Simulation summary

Q: What does LDA give for BiNbO4 (bismuth orthoniobate) (space group C2/c)?
A: The m_e* is 1.07 m₀.

Q: What does r²SCAN+SOC give for a germanium atom occupying an antimony lattice site (GeSb) (site 5 of 5) in As2Ga7Sb5 (space group Cm) (substitution level 1/15) (remark: doubtful: it includes the strain energy of another functional's geometry)?
A: The substitutional energy is 0.57 eV.

Task: estimate the r²SCAN result for Rh substituting for Bi in Bi2O2Te (space group I4/mmm) (1 in 10).
Answer: electronic density of states near the Fermi level (within about 0.4 eV) 0.351 states/eV per atom, spin polarisation in the vicinity of the Fermi level -16.57 %, net magnetic moment of the simulation cell (spin only) 1.379 μB and highest spin moment of any atom 0.694 μB

Task: estimate the r²SCAN+D3(BJ)-ATM result for CLa6O5 (space group C2/m).
Answer: average volume per atom 17.6 Å^3/atom

Task: estimate the HSE06 result for the BiRhSe (001) surface (space group P213) (thickness t = 12.6 Å).
Answer: ionization potential 4.85 eV

Task: estimate the HISS result for the Au3Pd4Sc (100) surface (space group I4/mmm) (thickness t = 6.1 Å) (remark: doubtful: it includes the strain energy of another functional's geometry).
Answer: surface formation energy 1.37 J/m2

Q: What does PBEsol give for an antimony atom occupying an arsenic lattice site (SbAs) in Th3P4-type As4Np3 (substitution level 1/16)?
A: The unit cell dimension a is 8.395 Å, the ⟨d⟩ from the doped site to its 9 NNs is 3.047 Å and the volume change per atom is 1.494 %.

Task: estimate the HISS result for BaZnP2O7 (space group P-1).
Answer: theoretical widest DOS gap near the Fermi level E_F 7.623 eV and theoretical occupied-unoccupied gap 7.623 eV

Task: estimate the r²SCAN result for AsCd2GeP3Sn (space group P1).
Answer: bulk modulus B_0 66 GPa

Task: estimate the PBEsol result for Fe3Ge2Ti2 (space group R3m).
Answer: unit cell dimension a 4.034 Å and length of lattice vector c 19.36 Å

Task: estimate the MACE-MPA-0 (machine-learned potential) result for a neutral yttrium vacancy (VY) (site 1 of 3) in AlN8ScY6 (space group R-3m) (supercell size: 48 atoms, reference: pure elements).
Answer: formation energy E_f 6.88 eV

Task: estimate the r²SCAN+D3(BJ)-ATM result for a neutral Al vacancy in Y3Al2 (space group P4/mbm) (30-atom cell, Y-rich).
Answer: formation energy E_f 0.89 eV

Q: What does HISS+SOC give for the HgS2Tl4 (100) surface (space group P-1) (thickness t = 15.5 Å)?
A: The theoretical direct band gap is 1.736 eV.

Q: What does r²SCAN give for the L12 Al3Tm (111) surface (thickness t = 7.2 Å) (remark: doubtful: the cell isn't fully relaxed)?
A: The magnetic moment per atom is 0.48 Bohr magnetons per atom.

Q: What does r²SCAN give for the NbNiO4 (001) surface (space group C2/m) (thickness t = 12.2 Å)?
A: The magnetic moment per atom is 0.17 Bohr magnetons per atom.

Q: What does HSE06 give for the (10-10) surface of Zr3MnAl3Si2 (space group P-62m) (11.4 Å film) (remark: doubtful: it includes the strain energy of another functional's geometry)?
A: The surface formation energy is 1.72 J/m2.

Task: estimate the PBEsol result for a neutral O vacancy (next to 3 Mn) in ZnMn3O7 (space group R-3) (44-atom cell) (remark: not the ground state).
Answer: net magnetic moment of the simulation cell (spin only) 36 μB and highest spin moment of any atom 2.558 μB

Q: What does HSE06 give for a neutral Te vacancy (site 1 of 3) in Cd7S3SeTe3 (space group R3m) (42-atom cell, from the pure elements) (remark: doubtful: it includes the strain energy of another functional's geometry)?
A: The formation energy E_f is 2.38 eV.

Q: What does LDA give for MgO4Ti2 (space group R3m)?
A: The electronic density of states near the Fermi level (within about 0.4 eV) is 0.434 states/eV per atom.

Q: What does B1WC give for HgCN2 (space group C2/m)?
A: The theoretical energy gap is 1.74 eV.

Task: estimate the PBEsol result for AlCuNiZn (space group P4mm).
Answer: enthalpy of formation -0.33 eV per atom

Q: What does PBEsol give for BiCs3CuRb2Sb (space group R3m)?
A: The harmonic average of the effective mass of holes over crystal directions is 0.970 m₀, the G_VRH is 6.46 GPa, the Young's modulus (Voigt–Reuss–Hill average) is 16.82 GPa, the highest zone-center phonon frequency of the computed cell is 224.5 cm⁻¹, the energy of mixing ΔE_mix (reference states: Cs3Rb2CuSb2 and Cs3Rb2CuBi2, both in space group R-3m) is 0.463 meV per atom and the Voigt-Reuss-Hill Poisson ratio ν_VRH is 0.303.

Task: estimate the PBEsol result for the BrF2HgRb (110) surface (space group P21/m) (thickness t = 11.7 Å).
Answer: surface formation energy 0.11 J/m2

Q: What does r²SCAN give for the Ag5Au (110) surface (space group P4/mmm) (thickness t = 8.2 Å) (remark: doubtful)?
A: The electronic density of states near the Fermi level (within about 0.2 eV) is 0.306 states/eV per atom.

Q: What does EV93 give for the I3InSn (0001) surface (space group R-3) (thickness t = 7.8 Å)?
A: The electron affinity (EA) is 2.37 eV.

Q: What does HISS give for a neutral Zn vacancy (next to 3 Sc and 6 Zn) in ScZn2 (space group P-62m) (27-atom cell)?
A: The electronic density of states near the Fermi level (within about 0.4 eV) is 0.404 states/eV per atom.

Task: estimate the GAM result for a neutral scandium vacancy (VSc) in CaCuS2ScTe (space group Cmcm) (supercell size: 36 atoms, reference: pure elements) (remark: doubtful: it includes the strain energy of another functional's geometry).
Answer: formation energy E_f 3.47 eV

Task: estimate the LDA result for a neutral Ca vacancy in CaSO4 (space group I41/a) (24-atom cell, from the pure elements) (remark: doubtful: it includes the strain energy of another functional's geometry).
Answer: formation energy E_f 11.11 eV

Task: estimate the r²SCAN+D3(BJ) result for a phosphorus atom occupying a selenium lattice site (PSe) (site 3 of 3) in TiSe3 (titanium triselenide) (space group P21/m) (substitution level 1/24).
Answer: unit cell dimension a 5.293 Å, b lattice parameter 3.519 Å, length of lattice vector c 9.256 Å, ⟨d⟩ from the doped site to its 4 NNs 2.659 Å and volume change per atom -0.914 %

Q: What does HLE16 give for the (110) surface of AgGaOS (space group P21/c) (9.2 Å film)?
A: The electron affinity (EA) is 4.91 eV.

Task: estimate the PBEsol+DMFT result for F8FeSb2 (space group C2/m).
Answer: largest persistent d-electron local moment in the paramagnet 3.925 μB and maximum equal-time d-shell moment 3.934 μB

Task: estimate the rev-vdW-DF2 result for the AlGa2Pt2 (10-10) surface (space group P-3m1) (thickness t = 11.0 Å).
Answer: WF 5.05 eV